Simulation summary

crystal & space group & case & method & remark & result \\
\hline
gas-phase ion-pair formation e⁻ + SiMe3(StBu) → SiMe2(StBu)⁺ + CH3⁻ + e⁻ & - & - & B2GP-PLYP-D3(BJ)//ωB97X-D3(BJ) & not checked against measurements & thermochemical threshold energy at 0 K 9.55 eV \\
magnesium- and titanium-codoped wurtzite AlN, with 8.33% and 8.33% of cation sites occupied, respectively & - & (0001) film, in-plane biaxial strain -1%, a single quasi-random Al$_{40}$Mg$_{4}$Ti$_{4}$N$_{48}$ configuration & DFT-r2SCAN & not checked against measurements & lattice constant a 3.119 Å; lattice constant c 5.022 Å \\
α-cristobalite SiO$_{2}$(101) with a single-silanol density of 4.9 nm⁻² & - & band of the O-H stretch of OH bonded to Hf (the lower in wavenumber of 2 such; one mode per cell) at the reacting site after the step Hf-O-H* + SiCl4 → Hf-O-SiCl3* + HCl (earlier: HfCl4 binds at O-H and loses Cl as HCl, then H2O replaces the grafted group's Cl with OH, releasing HCl (three times)), 1.6 nm² surface cell & rev-vdW-DF2 & not checked against measurements; the product may have lower forms & infrared intensity (per cell, field normal to the surface) 17 km/mol \\
isolated Fe atom on a suspended pristine GaS monolayer & - & transition state for permeation through the layer & r²SCAN+rVV10 & - & distance from the sheet's mid-plane 4.00 Å; Bader charge of Fe 0.37 e; Hirshfeld moment of Fe 3.70 μB; net spin moment 4 μB; shortest Fe-S distance 2.46 Å; deformation energy of the sheet 0.06 eV \\
HfCl$_{4}$/m-HfO$_{2}$($\bar{1}$11), hydroxylated (terminal OH: 2.3 nm⁻², bridging OH: 2.3 nm⁻², H$_{2}$O: 2.3 nm⁻²) & - & 0.76 intact molecules per nm² & RPA@PBEsol//r²SCAN+rVV10 & not checked against measurements; a bond of the surface opens & adsorption energy (negative if bound) -2.55 eV \\
SrPd$_{3}$O$_{4}$ (strontium palladium oxide) & Pm$\bar{3}$n & after r2SCAN structural relaxation & r²SCAN + Boltzmann transport with a constant mean free path & this method missed its lab check; it has a gap, or nearly one, in some functional, so may be no metal; the bands' parts of the mean Hall coefficient nearly cancel, so unequal scattering could change even its sign & ordinary weak-field Hall coefficient at 295 K (negative if electron-like) 2.41 ×10⁻¹⁰ m³/C \\
electron-induced heterolytic dissociation Ru(CO)(N$_{2}$) → Ru(N$_{2}$)⁻ + CO⁺ in the gas phase & - & - & CCSD(T)//ωB97X-D3(BJ) & not checked against measurements & thermochemical threshold energy at 0 K 15.11 eV \\
amorphous In-Zn mixed oxide with a molar In-to-Zn ratio of 1:1 & - & O atom (of a hydroxyl; neighbours Zn at 1.99 Å (which has 4 O), In at 2.19 Å (4 O), In at 2.35 Å (6 O); H at 1.010 Å; 1.01 Å from the defect) at an O vacancy holding two H (charge +2; as one H on metal and a hydroxyl; the missing O was bonded to 2 In and 1 Zn; nearest metals Zn at 1.9 Å, In at 2.0 Å, In at 2.3 Å, In at 3.2 Å and In at 3.4 Å) & r²SCAN ΔSCF & a learned potential made the glass; without the cell's charged background, about 0.2 eV higher per unit of positive charge & core-level O 1s binding-energy shift (relative to its element's mean in the defect-free film) 1.42 eV \\
B segregated at the Σ7 (21$\bar{3}$0)[0001] symmetric tilt grain boundary in hcp Ru & - & solute swapped for a Ru atom 0.6 Å from the plane of the boundary, one per 0.61 nm² of boundary area & DFT-r2SCAN & this method missed its lab check & segregation energy from an interstitial site in bulk Ru (negative if bound) -1.27 eV \\
dissociation of adsorbed Al(CH$_{3}$)ClF into Al(CH$_{3}$)F* and Cl* on Al-terminated Al$_{3}$Ta(110) & - & - & harmonic transition-state theory on rev-vdW-DF2 & this method missed its lab check on barriers & log10 of the forward rate constant in s⁻¹ (200 °C) 6.6; log10 of the forward rate constant in s⁻¹ (300 °C) 7.6; log10 of the forward rate constant in s⁻¹ (400 °C) 8.3; log10 of the backward rate constant in s⁻¹ (300 °C, per site at unit coverages) 11.6; log10 of the reaction probability per collision from the gas (300 °C) 0.0 \\
vacancy-compensated layered hexagonal Al$_{0.67}$Sc$_{0.33}$N (buckling fixed at zero, 18.8 cation% Zn, 6.25% of N sites vacant) & - & fully relaxed Al$_{23}$Sc$_{16}$Zn$_{9}$N$_{45}$ supercell, one special quasi-random structure & r²SCAN+rVV10 & not checked against measurements & lattice constant a 3.481 Å; lattice constant c 4.297 Å \\
La$_{7}$Os$_{4}$C$_{9}$ (lanthanum osmium carbide) & C2/m & relaxed using the r2SCAN functional, b the shortest axis and a the longest & LAK & - & mean Fermi velocity 2.03 ×10⁵ m/s \\
Al adatom on fcc Al(111) & - & unreconstructed surface & DFT-PBEsol & the same calculation in r2SCAN missed its lab check & migration barrier 0.04 eV; activation energy of diffusion, formation plus migration 1.02 eV \\
Cu$_{2}$O(100) model of the Cu native oxide, with 5.6 bridging OH sites per nm² & - & reaction O-H* + Hf(MeCp)2Me(OMe) → O-Hf(MeCp)2Me* + MeOH (Hf(MeCp)2Me(OMe) = methoxo(methyl)bis(methylcyclopentadienyl)hafnium), lateral cell area 1.43 nm², under 10 Pa of gas & transition-state theory on r²SCAN+rVV10 & this method missed its lab check on sticking probabilities & Arrhenius activation energy of the reaction from the adsorbed state (250 °C) 0.49 eV; log10 of the prefactor of the reaction from the adsorbed state in s⁻¹ (250 °C) 11.3; log10 of the rate constant of the reaction from the adsorbed state in s⁻¹ (250 °C) 6.6; log10 of the reverse rate constant in s⁻¹ (250 °C) 10.1; log10 of the reaction probability per collision (250 °C) -2.2 \\
anatase TiO$_{2}$ supercell of 8 formula units with 2 Ti replaced by Gd and 1 O vacancy & - & fully optimized lattice, most stable atomic arrangement found & HSE06 on r²SCAN+rVV10 geometries & the same calculation in r2SCAN+rVV10 missed its lab check; the anatase cell is probably only metastable; the anatase cell is partly reconstructed; these methods wrongly put other TiO2 phases below rutile & energy relative to the rutile phase -94.0 meV per formula unit \\
gas-phase dissociation AlMe2Ph⁻ → AlMePh + CH3⁻ & - & - & ωB97M-V//ωB97X-D3(BJ) & not checked against measurements & dissociation energy at 0 K 3.66 eV \\
Si4O5N2 on Si(001) & - & Si dangling bond (backed by three Si, a centre of the Pb family) near the interface, 0.9 Å into the Si from interface 1, total charge 0, reaction: Si-H + H′2 → Si-H′ + HH′ & r²SCAN+rVV10 & one path at one site in one model; the same calculation in HSE06 missed its lab check & forward barrier 2.03 eV; reverse barrier 1.93 eV; reaction energy (final less initial state) 0.10 eV \\
amorphous In-Ga-Zn oxide (In:Ga:Zn = 1:1:2) & - & In atom (bonded to 5 O at 2.04 to 2.20 Å) (the higher in coupling of 2 such), defect-free, quenched sample 5 & r²SCAN with semicore states & such values missed their lab check, which had only other elements; a learned potential made the glass & quadrupole coupling C_Q of ¹¹⁵In 262 MHz \\
amorphous mixed oxide of indium, gallium and zinc in the atomic proportions 1:2:1 & - & O atom (neighbours Ga at 1.84 Å (which has 5 O), Ga at 1.85 Å (4 O), Zn at 2.16 Å (5 O), Zn at 2.44 Å (5 O)), quenched, defect-free, sample ID 1 & LAK ΔSCF on r²SCAN geometries & not checked against measurements; a learned potential made the glass & core-level O 1s binding-energy shift (relative to its element's mean in the defect-free film) -0.13 eV \\
elementary step SiCl$_{3}$CH$_{3}$* → SiCl$_{2}$CH$_{3}$* + Cl* on the Si-terminated (011) surface of MnP-type RhSi (axes b < a < c) & - & - & rev-vdW-DF2 & - & Si-Cl distance in the transition state (breaking bond) 2.43 Å; magnitude of the transition state's imaginary frequency (rigid slab) 134 cm-1; net Bader charge on the adsorbate in the transition state -0.33 e; zero-point correction to the forward barrier -0.03 eV \\
SnO$_{2}$:Ta (P42/mnm, 3.12% of Sn sites, [Ta] = 8.6×10²⁰ cm⁻³) & - & regularly spaced neutral dopants, constrained to the pristine r2SCAN cell, no SO coupling & LAK on r²SCAN geometries & not checked against measurements & number of free electrons per dopant 1 \\
initially bare Cu(111), after adsorbing 4.6 H per nm² & - & removal of one surface atom as CuH(g), 0.66 nm² cell & r²SCAN+rVV10 & not checked against measurements; an upper bound & removal energy (at the easiest site found, with any ligands taken from the surface) 4.64 eV \\
the aqueous cleavage of the Ge-H bond of Ge(OH)3-H by OH⁻ & - & 3 further explicit waters, etchant at 1 mol/L, associative path & ωB97M-V/C-PCM//B3LYP-D4 & this method missed its lab check; ωB97M-V's barriers for Ge and SiGe are far above those from measured etch rates & Gibbs energy barrier at 25 °C (largest rise from the reactants or any minimum reached first) 85.0 kJ/mol; log10 of the Eyring rate per bond in s⁻¹ (25 °C, 1 mol/L of etchant) -2.1 \\
Si–Cl bond cleavage in SiCl$_{3}$-Cl by OH⁻ in aqueous solution & - & with 3 extra explicit water molecules and 1 M etchant, via an associative route & LC-ωPBE-D3(BJ)/SMD//B3LYP-D4 & this method missed its lab check & Gibbs energy barrier at 25 °C (largest rise from the reactants or any minimum reached first) 56.2 kJ/mol; log10 of the Eyring rate per bond in s⁻¹ (25 °C, 1 mol/L of etchant) 2.9 \\
hydroxyl-terminated α-Al$_{2}$O$_{3}$(0001), 15.3 bridging OH per nm² & - & reaction O-H* + SiMe3(NEt2) → O-SiMe3* + HNEt2 (first ligand exchange), 1.37 nm² supercell & HSE06-D3(BJ)//r²SCAN+rVV10 & not checked against measurements & adsorption energy before reaction (negative if bound) -0.90 eV; reaction energy (from the separated reactants to the separated products) -0.68 eV; reaction energy (from the separated reactants to the separated products, at the best site found) -0.75 eV; reaction energy (from the separated reactants to the adsorbed products, before desorption) -1.20 eV; desorption energy of the gaseous product 0.52 eV \\
the reaction COH* → OH* + C* on Si-terminated tetragonal WSi2(112) & - & - & optB88-vdW//rev-vdW-DF2 & not checked against measurements; the surface itself rearranges & reaction energy (each species adsorbed separately) -1.20 eV \\
interstitial H near the interface of orthorhombic Hf0.5Zr0.5O2(100) on amorphous Al2O3 & - & 2.5 Å into the amorphous Al2O3 from interface 2, bonded to 1 O at charge +1, bonded to 2 Al at charge -1 & DFT-r2SCAN & one site in one model; the same calculation in HSE06 missed its lab check & effective correlation energy U (charge 0) -4.02 eV \\
paratellurite (TeO$_{2}$) & - & Ga-on-Te substitution (Ga$_{Te}$), Δμ$_{i}$ = 0 for all elements, relative to the elemental phases & DFT-HSE06 & not checked against measurements & formation energy with Fermi level in mid gap -1.67 eV; most stable charge with Fermi level in mid gap -1 e; formation energy with Fermi level at valence band top (charge -1) 0.44 eV \\
the reaction CH3CCHC(CH2)O* → CH2CCHC(CH2)O* + H* on Mo(110) & - & - & rev-vdW-DF2 & this method missed its lab check & activation barrier from the adsorbed reactant 0.51 eV \\
O vacancy decorated with NH near the interface of amorphous Al$_{2}$O$_{3}$ on amorphous InGaZnO$_{4}$ & - & a-InGaZnO$_{4}$ side of interface 1, d = 0.2 Å & DFT-r2SCAN & one site in one model; a lower structure may be missing; the passivant doesn't stay bonded at the defect; includes a wider rearrangement of the stack; not checked against measurements & binding energy (positive if bound) relative to a free NH radical (Fermi level at the VBM of amorphous InGaZnO4) 4.12 eV \\
amorphous In-Ga-Zn oxide (In:Ga:Zn = 4:1:1) & - & O atom (bonded to 2 In and 1 Zn at 1.91 to 2.11 Å), defect-free, quenched sample 2 & HSE06 on r²SCAN geometries & such values missed their lab check; a learned potential made the glass & quadrupole coupling C_Q of ¹⁷O 5.76 MHz \\
amorphous Ga-Zn mixed oxide with a molar Ga-to-Zn ratio of 1:1 & - & O atom (bonded to 2 Ga and 1 Zn at 1.86 to 1.93 Å), quenched, defect-free, sample ID 2 & r²SCAN with semicore states & such values missed their lab check; a learned potential made the glass & quadrupole coupling C_Q of ¹⁷O 4.82 MHz \\